- calcium scandium sulfide (CaScS2) (#166): PET-OMAD-S (machine-learned potential) energy of formation -2.09 eV per atom
- Sn5S2Se2Te (#160), under biaxial strain of +1.6% in the (10-10) plane: hybrid DFT (HSE06) volume 27.9 Å³ per atom